Calculated properties

compound	space group	case	functional	remark	result
Al1 Ga1 Na2 O4	Pc	neutral aluminum-on-gallium antisite defect, 32-atom supercell	GGA-PBEsol	-	average outward relaxation of the first-neighbor shell around the defect -0.074 Å; maximum displacement of a host atom from its unrelaxed position 0.089 Å
Cr1 Si4 W1	C2/m	neutral vacant chromium site, 36-atom supercell	GGA-PBEsol	-	average outward relaxation of the first-neighbor shell around the defect -0.020 Å; maximum displacement of a host atom from its unrelaxed position 0.056 Å
Nb1 O5 Ta1	Pm	neutral vacant oxygen site (site 5 of 5), 28-atom supercell	GGA-PBEsol	-	average outward relaxation of the first-neighbor shell around the defect 0.308 Å; maximum displacement of a host atom from its unrelaxed position 0.376 Å
ordered Ta0.5Nb0.5N	Pmm2	neutral vacant nitrogen site (next to 2 Nb and 4 Ta), 32-atom supercell	GGA-PBE	-	average outward relaxation of the first-neighbor shell around the defect 0.012 Å; maximum displacement of a host atom from its unrelaxed position 0.015 Å
C2 Si1 W1	P3m1	neutral vacant tungsten site, 36-atom supercell	GGA-PBEsol	-	average outward relaxation of the first-neighbor shell around the defect 0.167 Å; maximum displacement of a host atom from its unrelaxed position 0.746 Å
ordered Sn0.25Si0.25Ge0.5	P-4m2	neutral vacant silicon site, 32-atom supercell	DFT-LDA	-	average outward relaxation of the first-neighbor shell around the defect -0.408 Å; maximum displacement of a host atom from its unrelaxed position 0.451 Å
MgZnO2	Pmn21	neutral Mg vacancy, 32-atom cell	GGA-PBE	-	average outward relaxation of the first-neighbor shell around the defect 0.269 Å; maximum displacement of a host atom from its unrelaxed position 0.450 Å
ordered Si0.5Ge0.5	R3m	neutral vacant silicon site (next to 1 Ge and 3 Si), in-plane biaxial strain of +2.4%, (0001) orientation (pseudocubic {111}), 32-atom simulation cell	GGA-PBEsol	-	average outward relaxation of the first-neighbor shell around the defect -0.547 Å; maximum displacement of a host atom from its unrelaxed position 2.131 Å
TaSiC2	R3m	neutral C vacancy (next to 3 Si and 1 Ta), 28-atom cell	GGA-PBE	-	average outward relaxation of the first-neighbor shell around the defect -0.089 Å; maximum displacement of a host atom from its unrelaxed position 0.367 Å
Co1 Ni1 Si4	P4/mmm	neutral silicon-on-nickel antisite defect, 24-atom supercell	GGA-PBE	-	average outward relaxation of the first-neighbor shell around the defect 0.093 Å; maximum displacement of a host atom from its unrelaxed position 0.093 Å
O2 Si1	Fddd	neutral vacant oxygen site (site 2 of 2), 36-atom supercell	GGA-PBEsol	-	average outward relaxation of the first-neighbor shell around the defect -0.280 Å; maximum displacement of a host atom from its unrelaxed position 0.282 Å
Al3 Ni1 Pt1	Cm	neutral vacant platinum site, biaxial ε∥ = -0.5% on (11-20), 30 atoms/cell	GGA-PBEsol	-	average outward relaxation of the first-neighbor shell around the defect -0.043 Å; maximum displacement of a host atom from its unrelaxed position 0.126 Å
Al1 Co2	P-3m1	neutral vacant aluminum site, 36-atom supercell	GGA-PBEsol	doubtful: a label or description may not fit the structure that was computed	average outward relaxation of the first-neighbor shell around the defect -0.041 Å
Ni2 Si1 Ta3	Fd-3m	neutral vacant silicon site, 24-atom supercell	GGA-PBEsol	-	average outward relaxation of the first-neighbor shell around the defect -0.040 Å; maximum displacement of a host atom from its unrelaxed position 0.057 Å
Ag1 Cd1	Pm-3m	neutral cadmium-on-silver antisite defect, 32-atom supercell	GGA-PBEsol	-	average outward relaxation of the first-neighbor shell around the defect 0.046 Å; maximum displacement of a host atom from its unrelaxed position 0.046 Å
Zr3TiC4	Pm-3m	neutral Zr vacancy, 32-atom cell	r²SCAN	-	average outward relaxation of the first-neighbor shell around the defect 0.085 Å; maximum displacement of a host atom from its unrelaxed position 0.103 Å